hydrogen interstitial (H_i) in amorphous In-Sn oxide with In:Sn = 5:1, Fermi energy at E_C, chemical potential set by ½H2 by HSE06 (relaxed in HSE06) (remark: a learned potential made the glass; not checked against measurements) => site-to-site standard deviation of the formation energy in charge state +1 0.22 eV, standard deviation of the formation energy over sites in charge state -1 (only hydride configurations counted for charge -1) 0.42 eV